An O atom (bonded to 2 Ga and 1 Zn; 2.97 Å from the defect) at an O vacancy holding one H (charge -1; as H on metal; the missing O was bonded to 2 Ga and 2 Zn; nearest metals Zn at 1.9 Å, Ga at 2.1 Å, Ga at 2.1 Å, Zn at 2.2 Å and Zn at 3.2 Å) in gallium zinc oxide (amorphous, 1 Ga per 1 Zn) was studied in HSE06 on r2SCAN geometries (remark: such values missed their lab check; a learned potential made the glass; metals trap two of the electrons, and in HSE06 such forms are almost never as stable as charge +1), where its ¹⁷O quadrupole coupling C_Q (eQV_zz/h) equals 5.45 MHz.
An O atom (bonded to 1 In, 1 Ga and 1 Zn at 1.83 to 2.10 Å) in low-density amorphous InGaZnO$_4$ (5.53 g/cm³) (defect-free, melt-quenched sample 6) was studied in r²SCAN (remark: such values missed their lab check; a learned potential made the glass), where its ¹⁷O quadrupole coupling C_Q (eQV_zz/h) equals 5.13 MHz and its electric field gradient asymmetry parameter equals 0.53.
An O atom (bonded to 1 In, 1 Ga and 1 Zn at 1.82 to 2.05 Å) in amorphous mixed oxide of indium, gallium and zinc in the atomic proportions 3:1:2 (defect-free, melt-quenched sample 5) was studied in HSE06 on r2SCAN geometries (remark: such values missed their lab check; a learned potential made the glass), where its ¹⁷O quadrupole coupling C_Q (eQV_zz/h) equals 5.76 MHz.
Within r²SCAN, an O atom (of a hydroxyl; neighbours Ga at 1.87 Å (which has 5 O); H at 0.969 Å; 0.97 Å from the defect) at interstitial H (charge -1; as a hydroxyl; nearest metals Ga at 2.4 Å, Zn at 2.6 Å, In at 3.0 Å, Ga at 3.1 Å and Zn at 3.3 Å) in amorphous In-Ga-Zn oxide (In:Ga:Zn = 1:3:2) (remark: such values missed their lab check; a learned potential made the glass; metals trap two of the electrons, and in HSE06 such forms are almost never as stable as charge +1; includes a lasting rearrangement of the glass; the sign means little, as η is near 1) is found to have a ¹⁷O quadrupole coupling C_Q (eQV_zz/h) of 7.10 MHz and an electric field gradient asymmetry parameter of 0.89.